Calculations on a neutral silver self-interstitial in BaAg₂Se₂ (space group I4/mmm) (25-atom cell, from the pure elements) with PBE+D3 (remark: doubtful: it includes the strain energy of another functional's geometry) yield a formation energy E_f of 2.3 eV. With HSE06@PBE, we obtain for the (100) surface of Al3B2P5 (space group Imm2) (3.6 Å film) an electron affinity of 3.9 eV. Calculations on a substitutional cobalt impurity at the platinum site in FePtNi₆ (space group Fm3̄m) (1 in 4) with PBEsol yield a lattice constant a of 7.061 angstrom, an average distance from the dopant site to its 12 nearest neighbors of 2.448 angstrom and a ΔV/V (per-atom volumes) of -1.532 %. With PBE+D3(BJ), we obtain for neutral germanium on the magnesium site in MgGeO₃ (space group C2/m) (30-atom cell, from the pure elements) (remark: doubtful: it includes the strain energy of another functional's geometry) a formation energy E_f of 4.7 eV. With PBE+D3(BJ), we obtain for an isolated sheet of ordered Mg₀.₅Zn₀.₅Cl₂ (space group P2/m) (1 layer) an E_form of -1.5 eV per atom. With PBEsol, we obtain for O substituting for N in MoN (space group P63/mmc) (1 in 16) a N(E) within ~0.4 eV of EF of 0.457 states/eV per atom. With PBE, we obtain for the (001) surface of B20 NiSi (space group P213) (9.0 Å film) a vacuum work function of 4.7 eV. Measurements on NiSi (Pnma) find a work function of 4.7 eV. Calculations on MgSnSiO₅ (space group Amm2) with r2SCAN yield an E_form of -2.4 eV per atom. With r2SCAN, we obtain for the Sr₂HfRuO₆(100) surface (space group I4/m) (11.2 Å film) (remark: doubtful: it includes the strain energy of another functional's geometry) a surface energy σ of 1.4 J/m2. Calculations on Ga substituting for Si (site 6 of 6) in GeSi3 (space group Pmm2) (5.56% Ga) with GFN1-xTB (tight binding) yield a calculated energy separation between the highest filled and lowest empty states of 0.000 eV. With PBEsol, we obtain for SiGeO4 (space group C2221) (remark: doubtful: it includes the strain energy of another functional's geometry) a SiO₂–GeO₂ mixing energy (P41212 endmembers as reference) of 13.35 meV atom⁻¹. With PBEsol, we obtain for a neutral vacant indium site (site 4 of 4) in ordered InP₀.₂₅As₀.₇₅ (space group R3m) (32-atom cell, from the pure elements) (remark: doubtful) a formation energy E_f of 3.1 eV. Calculations on WMoSeTe₃ (space group Pm) with rev-vdW-DF2 yield an E_form of -0.3 eV per atom. Calculations on a neutral vacant tin site in half-Heusler TiPtSn (24-atom cell) with PBE yield a calculated largest eigenvalue gap in the neighborhood of the Fermi level of 0.210 eV and a calculated energy separation between the highest filled and lowest empty states of 0.000 eV. With PBE0@PBE, we obtain for the ZrO₂(010) surface (space group Pnma) (3.4 Å film) a calculated electronic band gap of 7.1 eV. When bulk ZrO2 (phase not stated) is measured, the band gap is 5.8 eV. Calculations on the (001) surface of Co (space group Fm-3m) (5.2 Å film) with LDA yield a N(E) within ~0.2 eV of EF of 1.643 states/eV per atom, an electron spin polarization in an energy window around EF of -78.78 % and a maximum site-projected spin moment of 1.812 μ_B.